Calculated properties

At the r2SCAN+D4 level, tetragonal Ta3Te2 (#115) shows a theoretical E_g of 0.00 eV.
At the r2SCAN+rVV10 level, monoclinic TbP3S6 (#11) (remark: 4f levels left out) shows a theoretical E_g of 0.43 eV.
At the HSE06 level, KAg15Ga16Se24S8 (P1) shows a theoretical E_g of 1.64 eV.
At the HSE06 level, Sc4CuS2 (P63/mmc) shows a theoretical E_g of 0.00 eV.
At the HSE06 level, Cu2SeCl (I-42d) shows a theoretical E_g of 0.00 eV.
At the r2SCAN+rVV10 level, Cu16Cd8Sn7GeTe32 (I-42m) shows a theoretical E_g of 0.09 eV.
According to HSE06, tetragonal Cd11Zn4PtTe16 (#121) has a theoretical E_g of 0.84 eV.
According to an optimally tuned hybrid with spin-orbit coupling, triclinic Y4Zr3O12 (#2) has a theoretical E_g of 6.51 eV.
At the HSE06 level, rhombohedral Mg3TeO6 (magnesium orthotellurate) (#148) shows a theoretical E_g of 5.22 eV.
According to r2SCAN, monoclinic NiPdGe2 (#11) has a theoretical E_g of 0.00 eV.
At the HSEsol level, monoclinic Ag16In15GaSe16S16 (#5) shows a theoretical E_g of 1.21 eV.
At the r2SCAN+U level, Ca2VO3 (C2/m) shows a theoretical E_g of 2.67 eV.